First-principles data

Formula & Symmetry & System & lab value & Functional & Result \\
\hline
Au5Zn3 & No. 123 & - & - & HSE03+SOC & density of states within about 0.2 eV of the Fermi level 0.194 states/eV per atom \\
La2Ni3ZnSb4 & No. 115 & +1% [110] uniaxial strain & - & PET-OMat-S (machine-learned potential) & energy relative to the unstrained cell 0.514 meV/atom; uniaxial stress, positive in tension 0.748 GPa \\
Mg6CuGa2 & No. 189 & - & - & HISS & bulk modulus 51 GPa \\
WO2 & No. 60 & - & WO2 (monoclinic, P21/c): density 10.8 g/cm³ (298 K) & DFT-r2SCAN & density 10.88 g/cm³; mean distance to the nearest neighbour 2.003 Å; lattice constant a 4.905 Å; lattice constant b 5.696 Å; lattice constant c 4.718 Å; mean distance from the W site to its 6 nearest neighbours 2.028 Å \\